With r2SCAN, we obtain for the bound vacancy–phosphorus pair in molybdenum (space group Im-3m, cubic) (equilibrated vacancies, P_P2 = 1 bar, provided no compound phase forms) (remark: not checked against measurements; beyond the dilute limit, so only a formal value) a log10 of the equilibrium concentration of dissolved P in atoms per host atom at 100 °C of 7.9, a log10 of the equilibrium concentration of dissolved P in atoms per host atom at 400 °C of 2.7 and a log10 of the equilibrium concentration of dissolved P in atoms per host atom at 800 °C of 0.3.
With r2SCAN, we obtain for P(i) in ruthenium monoaluminide (space group Pm-3m, cubic) (in equilibrium with PH3 and H2 at 1 bar each, compound phases excluded) (remark: not checked against measurements) a log10 of the equilibrium concentration of dissolved P in atoms per host atom at 100 °C of -36.6, a log10 of the equilibrium concentration of dissolved P in atoms per host atom at 400 °C of -20.1 and a log10 of the equilibrium concentration of dissolved P in atoms per host atom at 800 °C of -12.3.
With RPBE on rescaled r²SCAN geometries, we obtain for P trapped at a vacancy in Ru (space group P63/mmc) (vacancies in equilibrium, under 1 bar each of PH3 and H2, if no compound forms) (remark: not checked against measurements; beyond the dilute limit, so only a formal value) a log10 of the equilibrium concentration of dissolved P in atoms per host atom at 400 °C of -1.2 and a log10 of the equilibrium concentration of dissolved P in atoms per host atom at 800 °C of 0.2.
Calculations on P(i) in elemental rhodium (space group Fm-3m, cubic) (P2 partial pressure of 1 bar, provided no compound precipitates) with PBEsol on rescaled r²SCAN geometries (remark: not checked against measurements) yield a log10 of the equilibrium concentration of dissolved P in atoms per host atom at 100 °C of -3.7, a log10 of the equilibrium concentration of dissolved P in atoms per host atom at 400 °C of -4.3 and a log10 of the equilibrium concentration of dissolved P in atoms per host atom at 800 °C of -4.6.
With PBEsol on rescaled r²SCAN geometries, we obtain for P(i) in titanium disilicide (space group Fddd, orthorhombic) (host Si forced off its site and replaced there by P, exposed to 1 bar P2 gas, compound formation suppressed) (remark: not checked against measurements; a lower, broken-up form of the interstitial isn't counted) a log10 of the equilibrium concentration of dissolved P in atoms per host atom at 100 °C of -19.2, a log10 of the equilibrium concentration of dissolved P in atoms per host atom at 400 °C of -12.4 and a log10 of the equilibrium concentration of dissolved P in atoms per host atom at 800 °C of -9.2.
With r²SCAN+rVV10 on rescaled r²SCAN geometries, we obtain for P(i) in iridium (space group Fm-3m, cubic) (P2 partial pressure of 1 bar, provided no compound precipitates) (remark: not checked against measurements; the small cell strains the interstitial, raising its energy) a log10 of the equilibrium concentration of dissolved P in atoms per host atom at 100 °C of -36.5, a log10 of the equilibrium concentration of dissolved P in atoms per host atom at 400 °C of -22.6 and a log10 of the equilibrium concentration of dissolved P in atoms per host atom at 800 °C of -16.1.